First-principles data

With DFT-r2SCAN, we obtain for NbCrSi (space group No. 189) a computed energy gap of 0.0 eV.
Calculations on SrY4Mg5 (space group No. 123) with DFT-r2SCAN yield a crystallographic density Dx of 3.20 g/cm³, an energy above the convex hull of competing phases of 15 meV per atom, an energy of cohesion of 2.78 eV atom⁻¹ and a total DOS at the Fermi energy of 0.86 per eV per atom.
With r²SCANh, we obtain for Na2Te2O7 (space group Imma) a computed Eg^dir of 2.60 eV, a crystallographic density Dx of 5.07 g/cm³ and an energy above the convex hull of competing phases of -52 meV per atom.
With G₀W₀@r²SCAN, we obtain for Zn2Ge3O8 (space group P4332) a Nv*K* (holes, G_0W_0) of 5.0, a single-shot GW effective mass of holes in the lightest direction of 3.28 m₀, a G₀W₀ quasiparticle hole mass in the direction of largest mass of 3.28 m₀, an assured hole complexity factor (G0W0) of 5.0 and an assured m*_DOS,h (G₀W₀) of 8.49 m₀.